Calculated properties

PET-OMat-S (machine-learned potential) gives a neutral Tl interstitial in Li2TlBiCl6 [R-3] (30-atom cell, from the pure elements) a formation enthalpy of 0.4 eV.
HSE gives a neutral missing sulfur atom (site 6 of 9) in a sheet of ordered W0.4Mo0.6S1.8Se0.2 (30-atom cell) (remark: doubtful) an IP of 6.0 eV.
HSEsol gives a (100) slab of In3P2As [C2] (18.9 Å film) an IP of 5.4 eV.
DFT-LDA gives the neutral fluorine interstitial in KCdBiCl6 [P312] (27-atom cell) a net spin magnetisation per cell of 1 Bohr magnetons and a largest local spin magnetic moment μ_spin of 0.228 Bohr magnetons.
r2SCAN+rVV10 gives a (11-20) slab of CdGeTeO6 [P312] (7.6 Å film) an IP of 7.5 eV.
PET-OMat-S (machine-learned potential) gives a neutral Se-on-Te antisite (next to 4 Zn) in BeZn3SeTe3 [Cm] (32-atom cell, from the pure elements) a formation enthalpy of -0.6 eV.
DFT-LDA predicts that a (11-20) slab of RbGaPH [P3m1] (7.9 Å film) has a CBM depth below vacuum of 2.2 eV.
r2SCAN+D3(BJ)-ATM gives a (110) slab of half-Heusler TiRhSb (6.4 Å film) a theoretical band gap of 0.0 eV.
GGA-PBEsol gives MnFe7Pd6Ni2 [C2] a magnetic moment per atom of 1.7 μB/atom.
HSE gives Cs2VBr6 [Fm-3m] (remark: doubtful) a theoretical maximum gap around the Fermi energy of 1.604 eV and a theoretical HOMO-LUMO gap of 1.604 eV.
vdW-DF-C09 predicts that SnS2 [I41/amd] has a theoretical maximum gap around the Fermi energy of 0.841 eV and a theoretical HOMO-LUMO gap of 0.841 eV. As measured, SnS2 (P-3m1) has a band gap of 2.31 eV.
HSE predicts that a (100) slab of Ag2Te2Se [C2/m] (3.5 Å film) has a theoretical band gap of 0.0 eV.
r²SCAN gives Ni substituting for Pt in C15 LaPt2 [Fd-3m] (1 in 16) a substitutional energy of 1.1 eV.
HSE gives zinc on the aluminum site (10-fold site) in NiAl2 [I4/mmm] (1 in 20) a near-Fermi-level density of states (DOS, window half-width ≈ 0.4 eV) of 0.311 states/eV per atom.
HSE gives Zn substituting for Si in YRuPdSi2 [I-4m2] (1 in 10) a substitutional energy of 1.4 eV.
HSEsol predicts that a (11-20) slab of CaZnOS [P63mc] (7.5 Å film) has a CBM depth below vacuum of 2.0 eV.
MS-PBEl predicts that Cu substituting for Pd (8-fold site) in MgY2Pd3Al4 [P-4m2] (1 in 12) (remark: doubtful: it includes the strain energy of another functional's geometry) has a substitutional energy of 1.5 eV.
GGA-PBEsol gives lead on the germanium site in SrMgIrGe2 [I-4m2] (1 in 10) a substitutional energy of 1.0 eV.
PBEsol+DMFT predicts that a (010) slab of ZrVS4 [Pc] (12.0 Å film) has a maximum long-time d-shell magnetic moment in the paramagnetic phase of 1.943 Bohr magnetons and a maximum short-time (τ = 0) d-shell moment of 2.382 Bohr magnetons.
r²SCAN gives a (11-20) slab of Ni3GeSi [P-6m2] (5.7 Å film) an electron work function of 4.9 eV.
r²SCAN gives Mg5AgSn4 [P4/mmm] an atomic volume of 22 A^3/atom.
DD-r2SCANH gives sulfur on the oxygen site in AgNCO [R-3] (1 in 6) a theoretical maximum gap around the Fermi energy of 4.639 eV and a theoretical HOMO-LUMO gap of 4.639 eV.
GGA-PBEsol predicts that Rb2LiSb [Cmcm] has an atomic volume of 38 A^3/atom.
HSE predicts that a neutral missing boron atom in YFe2BSi [I4mm] (25-atom cell) has a near-Fermi-level density of states (DOS, window half-width ≈ 0.4 eV) of 0.367 states/eV per atom, a DOS spin polarization near E_F of -11.53 %, a net spin magnetisation per cell of 27.23 Bohr magnetons and a largest local spin magnetic moment μ_spin of 2.973 Bohr magnetons.
r²SCAN predicts that Ti3RhZn2 [P4mm] has a near-Fermi-level density of states (DOS, window half-width ≈ 0.2 eV) of 0.604 states/eV per atom.
HSE gives the (010) surface of V5Ru6Si [Cmmm] (6.3 Å film) a near-Fermi-level density of states (DOS, window half-width ≈ 0.2 eV) of 0.547 states/eV per atom.
PET-MAD-S 1.6 (machine-learned potential) predicts that the neutral silicon self-interstitial in Sr2Zn3Ga4Si [P-4m2] (30-atom cell, from the pure elements) has a formation enthalpy of 2.4 eV.
DFT-LDA gives a (010) slab of AgSbS2 [P2/c] (11.4 Å film) an IP of 4.8 eV.
r²SCAN gives a (100) slab of Rh5Ge2Si [Pbam] (8.1 Å film) a near-Fermi-level density of states (DOS, window half-width ≈ 0.2 eV) of 0.755 states/eV per atom.
r²SCAN predicts that Mn substituting for Ir in IrB [Cmcm] (1 in 16) has an a of 3.983 Å, a b-axis length of 5.828 Å, a c-axis lattice parameter of 3.894 Å, a mean distance between the dopant and its 5 nearest neighbours of 2.027 Å and a lattice volume change on a per-atom basis of -1.719 %.
mBEEF predicts that a (110) slab of Y3Cu2 [Cmmm] (4.2 Å film) (remark: doubtful: it includes the strain energy of another functional's geometry) has a specific surface energy of 1.2 J m⁻².
SevenNet-0 (machine-learned potential) gives a (001) slab of TiMnO4 [P2/c] (7.3 Å film) (remark: not the ground state) a specific surface energy of 0.9 J m⁻².